Within MGGAC, a (110)-oriented RhMoTaTi surface [#216] (11.1 Å film) is found to have a density of electronic states g(E) within roughly 0.2 eV on either side of the Fermi level of 0.612 states/eV per atom. Within r2SCAN+rVV10, Hf2NiCu3Ga2 [P3m1] is found to have a density of electronic states g(E) within roughly 0.2 eV on either side of the Fermi level of 0.397 states/eV per atom. A (11-20)-oriented slab of SnAuNiSb (about 10 Å thick (on the ordered crystal's own axes), with In for the outermost Sn) was studied in DFT-HSE06, where its density of electronic states g(E) within roughly 0.2 eV on either side of the Fermi level equals 0.378 states/eV per atom. A (0001)-oriented slab of Zn6CuZr2 (about 11 Å thick (on the ordered crystal's own axes), with Mg for the outermost Zn) was studied in DFT-HSE06, where its density of electronic states g(E) within roughly 0.2 eV on either side of the Fermi level equals 0.616 states/eV per atom. fluorite-type Ga2Au was studied in WC, where its density of electronic states g(E) within roughly 0.2 eV on either side of the Fermi level equals 0.314 states/eV per atom and its mean Fermi velocity ⟨vF⟩ equals 11.16 10⁵ m/s. Within DFT-r2SCAN, the (110) surface of YZr4Ru5 [P4/mmm] (6.9 Å film) is found to have a density of electronic states g(E) within roughly 0.2 eV on either side of the Fermi level of 0.949 states/eV per atom. Within WC, a (100)-oriented Sn3IrCa surface [#107] (9.5 Å film) is found to have a density of electronic states g(E) within roughly 0.2 eV on either side of the Fermi level of 0.515 states/eV per atom. Within BEEF-vdW, a (10-10)-oriented Al6MnSi2 surface [#189] (5.9 Å film) is found to have a density of electronic states g(E) within roughly 0.2 eV on either side of the Fermi level of 0.384 states/eV per atom and a largest single-site spin moment (m_max) of 1.237 μ_B. Within DFT-PBEsol, a (110)-oriented Sn3CdTe4 surface [#123] (6.2 Å film) (remark: doubtful) is found to have a density of electronic states g(E) within roughly 0.2 eV on either side of the Fermi level of 0.182 states/eV per atom. a (11-20)-oriented PtU surface [#166] (5.7 Å film) was studied in DFT (LDA), where its density of electronic states g(E) within roughly 0.2 eV on either side of the Fermi level equals 2.460 states/eV per atom, its spin polarisation in the vicinity of the Fermi level equals 20.76 % and its largest single-site spin moment (m_max) equals 1.272 μ_B. Within DFT-r2SCAN, a (100)-oriented BiIn3Te4 surface [#139] (12.5 Å film) (remark: doubtful) is found to have a density of electronic states g(E) within roughly 0.2 eV on either side of the Fermi level of 0.440 states/eV per atom. Within HISS+SOC, YAuSi [P63mc] is found to have a density of electronic states g(E) within roughly 0.2 eV on either side of the Fermi level of 0.315 states/eV per atom.